First-principles data

Within DFT-r2SCAN, Sr2GeO4 (space group P21/c) is found to have a static dielectric constant of 12.1.
In experiments on unstrained Mg2SiO4 (forsterite, Pnma), the static permittivity is 6.2 (298 K). Within DFT-r2SCAN, ringwoodite (Mg2SiO4) (biaxial ε∥ = -2.4%, (001) plane) is found to have a static dielectric constant of 7.3.
Within DFT-r2SCAN, tetragonal hafnium thorium chloride (HfThCl8) (space group No. 119) is found to have a static dielectric constant of 14.2.
Within r²SCAN+D3(BJ)-ATM, PdF4 (space group Fdd2) (+1.6% biaxial strain in the (001) plane) (remark: doubtful) is found to have a static dielectric constant of 5.1.